Calculated properties

[DFT (r2SCAN)] SrCu₂O₃ (Cmmm), substitutional Bi impurity at the Cu site (Bi_Cu), 1 in every 12 substituted: a-axis lattice constant = 3.958 Å, unit-cell edge length b = 11.64 Å, lattice parameter c = 3.526 Å, average nearest-neighbor distance at the 4-coordinate dopant site = 2.196 Å, relative change in volume per atom = 2.532 %
[DFT (r2SCAN)] La₁₂In₃Al (P4/mmm), substitutional Y impurity at the La site (Y_La) (site 3 of 5), 1 in every 24 substituted: electronic DOS in a window of about ±0.4 eV centered on the Fermi energy = 1.164 states/eV per atom
[v2-sregTM] YScIrNi (F-43m), (110) facet, 11.6 Å thick film: electronic DOS in a window of about ±0.2 eV centered on the Fermi energy = 0.587 states/eV per atom
[HISS] Te₂Se, two-dimensional structure: calculated maximum gap around the Fermi energy = 1.299 eV, calculated gap between the highest occupied and lowest unoccupied levels = 1.299 eV
[DFT (r2SCAN)] HfZr₂Ga₂ (P4/mbm), substitutional Sn impurity at the Ga site (Sn_Ga), 1 in every 12 substituted: a-axis lattice constant = 7.306 Å, lattice parameter c = 3.729 Å, average nearest-neighbor distance at the 9-coordinate dopant site = 2.907 Å, relative change in volume per atom = 1.236 %
[PET-MAD-S 1.6 (machine-learned potential)] LiLuTe₂ (P-3m1), (11-20) facet, 8.4 Å thick film: surface energy per unit area = 0.58 J/m2
[PET-MAD-S 1.6 (machine-learned potential)] Mg4CdGeS4Te2 (Cm): Voigt–Reuss–Hill shear modulus = 28.82 GPa, Young's modulus E in the Hill approximation = 73.73 GPa, maximum zone-centre phonon frequency ω_max of the modelled cell = 331.4 cm-1, mixing energy relative to Mg₂CdS₂Te and Mg₂GeS₂Te in the P3m1 structure = -1.237 meV/atom, νH = 0.279, longitudinal sound speed in the polycrystalline material = 4.673 km/s
[DFT (r2SCAN)] Hf4P3O (Cmmm): a-axis lattice constant = 7.182 Å, unit-cell edge length b = 10.11 Å, lattice parameter c = 3.585 Å, density ρ = 10.50 g/cm^3, mean NN distance = 2.456 Å, mean bond length at the Hf site for 6-fold coordination = 2.537 Å
[SG4] MgLa₄Ag₂Cu (C2/m): calculated energy gap = 0.00 eV
[r2SCAN+D3(BJ)] K₄In₄As₃P (P1): heat of formation = -0.57 eV/atom
[r2SCAN+D3(BJ)] MgTe (R-3m), two-dimensional structure, 4-layer slab: valence band maximum below the vacuum level = 5.80 eV
[revTPSS] Ni5AlSeS (Cmcm): electronic DOS in a window of about ±0.4 eV centered on the Fermi energy = 0.531 states/eV per atom
[optB88-vdW] LiC2HO2 (P-1), (010) surface, 4.7 Å film: calculated energy gap = 2.92 eV
[hybrid DFT (HSE06)] Li₁₄MnCuO₉ (P3): maximum atom-resolved spin moment = 3.935 μB
[DFT-PBEsol] RhCoNi₂Ag₂ (P1) (remark: doubtful: the reference from which the result counts may be unsound): mixing energy relative to RhCo₃Ag₂ and RhNi₃Ag₂ in the Cm structure = 9.294 meV/atom
[DFT (LDA)] Cr₄BiSe₈ (R-3m), substitutional Al impurity at the Cr site (Al_Cr) (site 1 of 2), 1 in every 8 substituted (remark: doubtful: it includes the strain energy of another functional's geometry): energy of substitution = -1.16 eV